DFT results

Within LAK on r2SCAN geometries, an O atom (bonded to 4 In at 2.15 to 2.28 Å) in amorphous In2O3 (quenched, defect-free, sample ID 4) (remark: such values missed their lab check; a learned potential made the glass) is found to have a quadrupole coupling C_Q of ¹⁷O of 1.89 MHz. Within r2SCAN meta-GGA, an O atom (bonded to 1 In and 3 Zn; 2.54 Å from the defect) at interstitial H (charge -1; as H on metal; nearest metals Zn at 1.7 Å, In at 1.7 Å, Zn at 2.5 Å, In at 3.1 Å and In at 3.3 Å) in amorphous 5:1:3 indium-gallium-zinc oxide (remark: such values missed their lab check; a learned potential made the glass; usually not the lowest form at this charge) is found to have a quadrupole coupling C_Q of ¹⁷O of 2.59 MHz and a field-gradient asymmetry η of 0.71.